{"compound": "sodium indium bromide Na4InBr5", "system": "(100)-oriented slab, film thickness ~14 Å, {310}-oriented with respect to the parent cubic axes, K in place of the outermost Na", "method": "HISS", "conduction band minimum below the vacuum level [eV]": 1.15}
{"compound": "rhombohedral indium bismuth selenide InBiSe2 (10-10) surface", "space_group": "R-3m, No. 166", "system": "11.0 Å thick layer", "method": "PBEsol", "conduction band minimum below the vacuum level [eV]": 4.13}
{"compound": "monoclinic lanthanum scandium nickel sulfide LaScNiS3 (010) surface", "space_group": "P21/m, No. 11", "system": "9.3 Å thick layer", "method": "HSE06", "conduction band minimum below the vacuum level [eV]": 4.13}
{"compound": "monoclinic scandium niobium oxide ScNb2O6 (010) surface", "space_group": "P21/c, No. 14", "system": "9.5 Å thick layer", "method": "HSE06", "conduction band minimum below the vacuum level [eV]": 3.83}